Calculated properties

Crystal, Symmetry, System, Method, Remark, Result
monoclinic BAl₃P₂Sb₂, "Cm, #8", -, HSEsol+SOC, -, volume 21.5 Å³ per atom
monoclinic InGaS₃, "P2₁/m, #11", -, rVV10, -, lowest optical phonon at the zone centre (negative if imaginary) 37.12 cm⁻¹
rhombohedral CsLaSSe, "R3m, #160", -, HSE, -, mean electron mass 0.53 electron masses
ZrNi6P4, P-6m2, -, DFT-LDA, -, density of states within about 0.4 eV of the Fermi level 0.600 states/eV per atom
trigonal InGa₂N₃, "P3m1, #156", -, r²SCAN, -, volume 12.8 Å³ per atom
orthorhombic SnSi₄Ge₃C₂, "Imm2, #44", -, PET-MAD-S 1.6 (machine-learned potential), -, bulk modulus 106 GPa
orthorhombic Sc₂HfO, "Cmmm, #65", -, BLYP, -, density of states within about 0.2 eV of the Fermi level 0.895 states/eV per atom; mean Fermi velocity 2.913 10⁵ m/s
monoclinic PdSe₂, "P2₁/c, #14", under an applied pressure of 1 GPa, GGA-PBEsol, doubtful: the cell's symmetry or starting geometry may have kept it from a lower structure, longest distance from Se to its first shell of neighbours 2.469 Å; change in volume -2.432 %
trigonal TiTa₂W₃, "P-3m1, #164", -, GGA-PBEsol, -, lowest optical phonon at the zone centre (negative if imaginary) 128.0 cm⁻¹; resistivity from phonons at 300 K (in the basal plane) 14.78 μΩ cm; resistivity from phonons at 300 K (along c) 18.64 μΩ cm; electron-phonon coupling constant λ 0.568; electrons' mean free path at 300 K 5.028 nm
tetragonal NbRh₂Zn, "I4/mmm, #139", -, PET-OMAD-S (machine-learned potential), -, volume 14.3 Å³ per atom
rhombohedral LaAlB₂O₆, "R-3, #148", -, GGA-PBEsol, -, lowest optical phonon at the zone centre (negative if imaginary) 104.6 cm⁻¹; mean electronic relative permittivity 3.516; long-wavelength refractive index (mean over directions) 1.875; birefringence (extraordinary less ordinary index) -0.088
monoclinic MgBe₃H₄F₄, "C2, #5", -, r²SCAN, doubtful, hole mass (harmonic mean over directions) 4.096 m_e
tetragonal Ba₄H₄At₃I, "I4mm, #107", -, r²SCAN, -, lowest optical phonon at the zone centre (negative if imaginary) 47.26 cm⁻¹; mean electronic relative permittivity 4.468; long-wavelength refractive index (mean over directions) 2.114; birefringence (extraordinary less ordinary index) 0.003
monoclinic Na₅CuO₄, "C2/m, #12", -, HSE12s, -, calculated smallest direct gap 2.857 eV
monoclinic MgZn₂SSe₂, "Cm, #8", -, r²SCAN, -, mean electron mass 0.18 electron masses
K2Li2PtO4, C2/m, -0.5% uniaxial strain along [001], MACE-MPA-0 (machine-learned potential), -, "energy relative to the unstrained cell 0.079 meV/atom; uniaxial stress, positive in tension -0.400 GPa"